Computed values

r²SCANh gives Mg18Hg17GeS36 (C2) a net magnetization of 0.00 μB/atom. HSE06 gives Bi7FeAl8(BO3)16 (C2) a calculated band-gap energy of 3.37 eV. r2SCAN predicts that Pu2Ni2In (P4/mbm) has a formation energy of -0.34 eV per atom. r2SCAN predicts that Se (R-3) has an electronic contribution to the dielectric constant from r2SCAN of 9.82. Measurements on Se (amorphous) find an electronic permittivity of 6.6 (298 K). HSE06 predicts that Mg8Al8AsO8N7 (P1) has a net magnetization of 0.00 μB/atom. r2SCAN predicts that a Hf24InSi15(110) slab (Imm2) has a specific surface energy of 2.08 J m-2. r2SCAN gives YU2O7 (R-3m) a net magnetization of 0.10 μB/atom. r²SCAN+rVV10 gives BiGaTeO6 (P312) a modulus of elasticity in shear of 69 GPa and a modulus of elasticity in tension of 180 GPa. r2SCAN predicts that KYP2O7 (Cmcm) has a volume of 14.7 Å³ per atom. r2SCAN predicts that the (112) surface of Hf3Ni7Si4 (C2/m) (remark: on (112), S nearest to Hf, H to Ni) has a kinetic barrier to dissociation of surface-bound H2S with the r2SCAN meta-GGA of 0.23 eV and a r²SCAN transition state energy for dissociative chemisorption of H2S of -0.763 eV. r²SCAN, harmonic predicts that Mo5B6 (Cmmm) has a r2SCAN-calculated lowest optical vibrational frequency at Γ (minus sign for imaginary modes) of 112 cm⁻¹, a highest Γ-point phonon frequency without LO-TO splitting (r2SCAN) of 771 cm⁻¹, a lowest r2SCAN vibrational frequency among modes that double the unit cell (negative for an imaginary mode) of 71 cm⁻¹, a r2SCAN most negative phonon frequency (0 if no imaginary modes) of 0 cm⁻¹, a highest r2SCAN phonon frequency of 785 cm⁻¹ and a first moment of the normalized r2SCAN phonon density of states of 406 cm⁻¹. r²SCAN+rVV10 predicts that Bi2Ta3S6 (P63/mcm) has a modulus of elasticity in shear of 28 GPa and a modulus of elasticity in tension of 75 GPa. r2SCAN predicts that S at an interstitial site in Ti3Ni7 (C2/m) (remark: with the framework broken) has a S binding energy (one added atom) of -0.64 eV. r2SCAN gives TiTaSbO6 (Cc) a volume of 12.3 Å³ per atom. r2SCAN gives Hf3Co8In (P3m1) a formation energy of -0.22 eV per atom. HSE06 predicts that Bi4MoSi5O18 (Pm) has a formation energy of -2.16 eV per atom. r²SCAN+rVV10 predicts that PbGe3Se4 (R3m) has a formation energy of -0.27 eV per atom. HSEsol gives SrCd15Zn8Se16S8 (P1) a calculated band-gap energy of 2.00 eV. r2SCAN gives a Zr3TaN2(010) slab (Cmcm) a work function Φ of 3.63 eV. r2SCAN gives V3C2 (Cmcm) a D_calc of 6.06 g/cm³, an energy above the lowest-energy combination of other phases of 27 meV per atom, an E_coh of 6.44 eV per atom and a DOS at the Fermi level of 0.45 per eV per atom. r2SCAN predicts that K2CuTaO4 (P4/mmm) has a formation energy of -2.23 eV per atom. r2SCAN predicts that Ni27AlSi26 (Pm-3m) has a net magnetization of 0.00 μB/atom. r2SCAN gives a Ba3ZrRu2O9(10-11) slab (P63/mmc) a specific surface energy of 1.26 J m-2. r²SCAN+rVV10 predicts that WMo3Sb4O4F36 (P1) has a net magnetization of 0.00 μB/atom.